Computed values

Q: What does r²SCAN with spin–orbit coupling give for alpha-HgCrO₄?
A: The VB spin splitting is 0.00 meV, the α (VB spin splitting) is 0.00 eV Å, the conduction-band spin splitting is 0.00 meV and the k-linear conduction-band spin-splitting coefficient is 0.00 eV Å.

Q: What does r²SCAN with spin–orbit coupling give for monoclinic F4 Li2 Pd1 in P2₁/c?
A: The VB spin splitting is 0.00 meV, the α (VB spin splitting) is 0.00 eV Å, the conduction-band spin splitting is 0.00 meV and the k-linear conduction-band spin-splitting coefficient is 0.00 eV Å.

Task: estimate the r²SCAN with spin–orbit coupling result for triclinic Cd1 F12 Sb2 in P-1.
Answer: VB spin splitting 0.00 meV, α (VB spin splitting) 0.00 eV Å, conduction-band spin splitting 0.00 meV and k-linear conduction-band spin-splitting coefficient 0.00 eV Å

Q: What does r²SCAN with spin–orbit coupling give for orthorhombic In1 Na1 P2 S6 in Fdd2?
A: The VB spin splitting is 19 meV, the α (VB spin splitting) is 0.17 eV Å and the conduction-band spin splitting is 0.00 meV.

Q: What does r²SCAN with spin–orbit coupling give for triclinic C₃H₄KN₉O₃ in P-1?
A: The VB spin splitting is 0.00 meV, the α (VB spin splitting) is 0.00 eV Å, the conduction-band spin splitting is 0.00 meV and the k-linear conduction-band spin-splitting coefficient is 0.00 eV Å.

Task: estimate the r²SCAN with spin–orbit coupling result for monoclinic Cd1 I1 O4 Re1 in C2/m.
Answer: VB spin splitting 0.00 meV, α (VB spin splitting) 0.00 eV Å, conduction-band spin splitting 0.00 meV and k-linear conduction-band spin-splitting coefficient 0.00 eV Å

Task: estimate the r²SCAN with spin–orbit coupling result for rhombohedral B2 La1 O6 Rh1 in R-3.
Answer: VB spin splitting 0.00 meV, α (VB spin splitting) 0.00 eV Å, conduction-band spin splitting 0.00 meV and k-linear conduction-band spin-splitting coefficient 0.00 eV Å

Task: estimate the r²SCAN with spin–orbit coupling result for rhombohedral Ag1 P1 Si1 in R3m.
Answer: VB spin splitting 16 meV and conduction-band spin splitting 21 meV

Q: What does r²SCAN with spin–orbit coupling give for monoclinic Ce1 Ge1 Se4 Tl2 in P2/m?
A: The VB spin splitting is 0.00 meV, the α (VB spin splitting) is 0.00 eV Å, the conduction-band spin splitting is 0.00 meV and the k-linear conduction-band spin-splitting coefficient is 0.00 eV Å.

Task: estimate the r²SCAN with spin–orbit coupling result for TeS2 in Pbcn.
Answer: VB spin splitting 0.00 meV, α (VB spin splitting) 0.00 eV Å, conduction-band spin splitting 0.00 meV and k-linear conduction-band spin-splitting coefficient 0.00 eV Å

Task: estimate the r²SCAN with spin–orbit coupling result for tetragonal Ca1 F8 Sr1 Zn2 in I-4.
Answer: VB spin splitting 0.00 meV and conduction-band spin splitting 0.00 meV

Q: What does r²SCAN with spin–orbit coupling give for rhombohedral Br6 Ca1 Li2 Pb1 in R3?
A: The VB spin splitting is 94 meV, the conduction-band spin splitting is 95 meV and the k-linear conduction-band spin-splitting coefficient is 0.43 eV Å.